Calculated properties

According to ωB97X-D3(BJ), gaseous Ru(CO)4(SMe2)⁺ (doublet, cation of: tetracarbonyl(dimethyl sulfide)ruthenium) has a maximum C-Ru-S angle of 169 deg.